Simulation summary

Q: What does TM give for CmCdO2 (space group P4/mmm, tetragonal) (remark: doubtful)?
A: The density of states within about 0.4 eV of the Fermi level is 0.531 states/eV per atom and the spin polarisation near the Fermi level is -50.02 %.

Task: estimate the hybrid DFT (HSE06) result for Nb_V (13-fold site) in V2P (space group Pnma, orthorhombic) (12.5% Nb doping).
Answer: density of states within about 0.4 eV of the Fermi level 0.516 states/eV per atom

Task: estimate the hybrid DFT (HSE06) result for neutral B_i in SrGa6 (space group P4/mmm, tetragonal) (28-atom simulation cell).
Answer: density of states within about 0.4 eV of the Fermi level 0.255 states/eV per atom

Q: What does DFT (PBEsol) give for Ti2Mn2Co2GaAl (space group P-4m2, tetragonal)?
A: The density of states within about 0.4 eV of the Fermi level is 0.993 states/eV per atom, the spin polarisation near the Fermi level is -63.01 % and the largest spin moment on one atom is 0.895 μB.

Task: estimate the BLYP result for Ti3IrO (space group Cmcm, orthorhombic).
Answer: density of states within about 0.4 eV of the Fermi level 0.703 states/eV per atom

Q: What does optB88-vdW give for neutral V_Sr (13-fold site) in Sr2Au3Bi (space group Fmmm, orthorhombic) (36-atom simulation cell)?
A: The density of states within about 0.4 eV of the Fermi level is 0.293 states/eV per atom.

Task: estimate the hybrid DFT (HSE06) result for neutral V_Nb (site 1 of 4) in Hf2Nb4CN5 (space group P3m1, trigonal) (48-atom simulation cell).
Answer: density of states within about 0.4 eV of the Fermi level 0.217 states/eV per atom

Task: estimate the AM05 result for Ge substituting for Co in MnCo2Sn (space group Fm-3m) (25% Ge) (remark: doubtful: the cells may differ in a second way, such as a distortion that only some of them made, so their differences needn't come from the stated change).
Answer: density of states within about 0.4 eV of the Fermi level 0.836 states/eV per atom, spin polarisation near the Fermi level -19.24 %, net spin moment of the cell 8.863 μB and largest spin moment on one atom 3.060 μB

Task: estimate the DFT (PBEsol) result for Zr17ZnO18 (space group R3).
Answer: density of states within about 0.4 eV of the Fermi level 0.231 states/eV per atom

Q: What does HSE03 give for trilayer nickelate La4Ni3O8?
A: The density of states within about 0.4 eV of the Fermi level is 0.224 states/eV per atom.

Task: estimate the hybrid DFT (HSE06) result for Cd_Ni in Ni2In3 (space group P-3m1, trigonal) (1 of 12 replaced).
Answer: density of states within about 0.4 eV of the Fermi level 0.241 states/eV per atom

Task: estimate the optB86b-vdW result for LaAg3Al (space group I4mm).
Answer: density of states within about 0.4 eV of the Fermi level 0.732 states/eV per atom

Q: What does DFT (PBEsol) give for Fe substituting for Sn in IrSn (space group P-3m1) (1 in 18)?
A: The density of states within about 0.4 eV of the Fermi level is 0.502 states/eV per atom, the spin polarisation near the Fermi level is -2.16 % and the largest spin moment on one atom is 3.121 μB.

Task: estimate the DFT (PBEsol) result for Al_Sn (5-fold site) in Sr2Rh4ZnSn3 (space group P-4m2, tetragonal) (8.33% Al doping).
Answer: density of states within about 0.4 eV of the Fermi level 0.459 states/eV per atom

Q: What does hybrid DFT (HSE06) give for Zn_Ag in AgInSe2 (space group R-3m, rhombohedral) (1 of 7 replaced)?
A: The density of states within about 0.4 eV of the Fermi level is 0.075 states/eV per atom.

Q: What does r2SCAN+D3(BJ)-ATM give for Nb4AlC2P (space group P-6m2, hexagonal)?
A: The density of states within about 0.4 eV of the Fermi level is 0.363 states/eV per atom.